## TiVMo2O6 [R3], +2.4% biaxial strain in the (0001) plane
r2SCAN results
remark: doubtful: the cells may be in different spin or electronic states, so their differences needn't come from the stated change
total magnetic moment per atom: 0.52 μ_B/atom

## Ti3AuN (titanium gold nitride) [Pm-3m], under biaxial strain of +3% in the (001) plane
r²SCAN+D3(BJ)-ATM results
total magnetic moment per atom: 0.21 μ_B/atom

## Ru2W3C2N3 [P-6m2]
PBEsol results
total magnetic moment per atom: 0.04 μ_B/atom

## SrPbFeBiO6 [F-43m]
OFR2 results
remark: not the ground state
total magnetic moment per atom: 0.30 μ_B/atom